{"compound": "orthorhombic LaCo3Pd2", "space_group": "Cmmm, No. 65", "system": "-2% uniaxial strain along [010]", "method": "r²SCAN", "lattice constant a [Å]": 5.562, "lattice constant b [Å]": 8.576, "lattice constant c [Å]": 4.090, "density [g/cm³]": 8.999, "mean distance to the nearest neighbour [Å]": 2.528, "shortest distance from Co to its first shell of neighbours [Å]": 2.343}
{"compound": "Hg3Se2Te", "space_group": "Pmm2", "method": "PBEsol", "lattice constant a [Å]": 4.429, "lattice constant b [Å]": 13.30, "lattice constant c [Å]": 6.242, "density [g/cm³]": 8.012, "mean distance to the nearest neighbour [Å]": 2.686}